Calculated properties

formula & symmetry & system & functional & remark & E$_{form}$ [eV] \\
\hline
ordered W$_{0.5}$Mo$_{0.5}$Se$_{2}$ & P$\bar{6}$m2 & neutral hydrogen interstitial ($\mathrm{H_{i}}$), 24-atom cell, chemical potentials of the pure elements & vdW-DF-cx & doubtful: it includes the strain energy of another functional's geometry & 0.9 \\
Cu2ZnSnS4 & I-42m & neutral Cu vacancy, 32-atom cell, from the pure elements & DFT-PBEsol & - & 0.8 \\
ScInSi2O7 & C2 & neutral O vacancy (site 1 of 4), 33-atom cell, from the pure elements & DFT-PBEsol & - & 5.8 \\
delta-titanium dihydride & - & neutral titanium vacancy ($\mathrm{V_{Ti}}$), 48-atom host supercell, H-rich regime & DFT-PBEsol & - & 0.8 \\
HfZrSe4 & R-3m & neutral Se vacancy (next to 1 Hf, 3 Se and 3 Zr), 24-atom cell, from the pure elements & DFT (r2SCAN) & - & 0.6 \\
B2 AuZn & Pm$\bar{3}$m & neutral zinc vacancy ($\mathrm{V_{Zn}}$), 32-atom host supercell, Au-rich regime & DFT (r2SCAN) & doubtful: it includes the strain energy of another functional's geometry & 0.2 \\
BeZn$_{3}$O$_{4}$ & I$\bar{4}$2m & neutral oxygen vacancy ($\mathrm{V_{O}}$), 32-atom cell, chemical potentials of the pure elements & DFT-PBE & doubtful: it includes the strain energy of another functional's geometry & 3.7 \\
MgCdZnTe$_{3}$ & P3m1 & neutral cadmium vacancy ($\mathrm{V_{Cd}}$), 24-atom cell, chemical potentials of the pure elements & MACE-MPA-0 (machine-learned potential) & - & 1.7 \\